clean (100)-oriented TiN surface, reaction [C6H6N]* + CCTBA → [C6H6N]Co2(CO)5(C6H10)* + CO (CCTBA = dicobalt hexacarbonyl tert-butylacetylene) at a full inhibitor layer of aniline (bound by aniline → C6H6N* + ½ H2; 4.5 per nm²), 1.78 nm² supercell, gas pressure 10 Pa / transition-state theory on r²SCAN+rVV10 (remark: not checked against measurements; from a constrained structure, not a true saddle; with estimated vibrations) / log10 of the prefactor of the reaction from the adsorbed state in s⁻¹ at 250 °C: 12.9 / log10 of the forward rate constant from the adsorbed state (s⁻¹) at 250 °C: -43.1
O-Co(C5H5)*-modified a-Al2O3 (7.2 OH per square nanometre), the chemisorbed product of O-H* + CoCp2 → O-Co(C5H5)* + CpH, reaction Co(C5H5)* + H2 → CoH* + CpH, surface cell area 1.11 nm² / optB88-vdW//r²SCAN+rVV10 (remark: not checked against measurements; its electronic state is in doubt; one patch of a glass that a learned potential made; the precursor's own reaction is doubtful; the reference surface isn't in its lowest form; the reference surface relaxed to a lower form; the slab has a lower form; the surface rearranged as it relaxed) / ΔE_r for forming the adsorbed products from the non-interacting reactants: 0.10 eV / E(separated products) − E(separated reactants): 1.20 eV / desorption energy of the gaseous by-product: 1.10 eV